formula & system & method & remark & adiabatic IE [eV] \\
\hline
gaseous Cr(CO)4(NCMe) & name: (acetonitrile)tetracarbonylchromium & r2SCAN-D4//ωB97X-D3(BJ) & not checked against measurements; the double hybrid and the other functionals disagree; a ground state's spin is unsure & 7.27 \\